First-principles data

crystal  symmetry  system  theory  result
LaTiSbO6  P312  -  HSE  calculated direct band gap 4.84 eV; calculated Eg^SOC 4.68 eV; calculated minimum vertical band gap in the presence of SOC 4.82 eV
ZrCoSi  Cmcm  -  r²SCAN  formation energy -0.76 eV/atom
WFe3  Fm-3m  -  r²SCAN  shear modulus 101 GPa; Young's modulus 262 GPa; Poisson ratio (ν) 0.30; ρ_calc 11.6 g/cm^3; B 217 GPa; elastic anisotropy (universal index) 0.16
Hf2CoIrSb2  Pm  -  r2SCAN shifted to the HSE06 gap  b-axis refractive index at 589 nm 4.81; refractive index (589 nm, 4° from c) 4.81; refractive index at 589 nm nearly parallel to a* 4.83
GdY2Mg3Pd2Ag  Amm2  -  r²SCAN  number of electrons in occupied 4d states per Pd atom 9.4; Pd 4d-band center vs. EF (occupied states) -3.37 eV; number of electrons in occupied 4d states per Ag atom 9.8; Ag 4d-band center vs. EF (occupied states) -5.59 eV
Ba2Zn3Al5  Ibam  -  r²SCAN  atomic volume 22.6 Å³/atom
CsYSn2Cl8  P-1  Mössbauer hyperfine parameters of 119Sn  r2SCAN+rVV10  Sn Mössbauer shift δ (w.r.t. CaSnO3 or SnO2) 3.78 mm/s; electric quadrupole splitting at the tin nucleus 1.42 mm/s; main component Vzz of the EFG tensor at Sn -16.9 ×10²¹ V/m²; quadrupole asymmetry parameter for tin 0.30
TaFe2Ru  F-43m  -  r²SCAN  atomic volume 13.8 Å³/atom
Li3Eu2NbN4  C2/c  -  r²SCAN  electron effective mass at 10° from the normal to the bc plane 0.88 mₑ; electron effective mass perpendicular to that direction 1.1 mₑ
Pr6CoBr10  P-1  -  r2SCAN+rVV10  electron DOS effective mass 9.2 mₑ; effective density of states in the conduction band at 300 K 7e+20 cm⁻³; spacing of the two lowest conduction bands in the spin channel of the CBM 0.17 eV; hole effective mass mp* 4.1 mₑ; valence-band density-of-states effective mass 3.0 mₑ; effective density of states for holes at T = 300 K 1.3e+20 cm⁻³
AgGaSnTe4  I-4  -  r2SCAN+rVV10  average Bader charge of Ag 0.12 e; average Bader charge of Ga 0.68 e; average Bader charge of Sn 0.77 e; average Bader charge of Te -0.39 e
CaNi2(P2O7)2  P1  -  r2SCAN+U  energy separation to the next valence band of the same spin 0.02 eV
KCeSeS  R3m  -  r2SCAN+rVV10 shifted to the HSE06 gap  refractive index n (λ → ∞) 2.03; ε_inf 4.12; refractive index n (λ = 589 nm) 2.09; birefringence Δn at long wavelengths 0.092; birefringence at 589 nm 0.111; Abbe value 22
Hf3FeSi3  C2/m  -  r²SCAN  absolute value of the spin moment μS at the Fe site (SOC included) 1.44 μ_B
FeInAlF6  C2  -  HSE  calculated bandgap energy 3.97 eV
CaSn5  P6/mmm  -  r²SCAN  shear modulus 10.4 GPa; Young's modulus 29.1 GPa; Poisson ratio (ν) 0.40; ρ_calc 6.43 g/cm^3; B 48.2 GPa; elastic anisotropy (universal index) 6.8